Computed values

According to r²SCAN, FePt2(101) (I4/mmm) (13.2 Å thin film) has a DOS near E_F (about ±0.2 eV) of 0.590 states/eV per atom, a spin polarization near the Fermi level of -38.27 % and a largest local spin magnetic moment μ_spin of 3.430 Bohr magnetons.

At the vdW-DF-C09 level, Ta5Rh4Pd(101) (P4/mmm) (5.6 Å thin film) (remark: doubtful) shows a DOS near E_F (about ±0.2 eV) of 0.995 states/eV per atom.

At the GGA-PBEsol level, YPt2Cu(100) (I4/mmm) (10.2 Å thin film) (remark: doubtful) shows a DOS near E_F (about ±0.2 eV) of 0.484 states/eV per atom.

According to r²SCAN+rVV10, the (11-20) surface of Ti2C (dititanium carbide) (P-3m1) (9.1 Å thin film) has a DOS near E_F (about ±0.2 eV) of 0.848 states/eV per atom.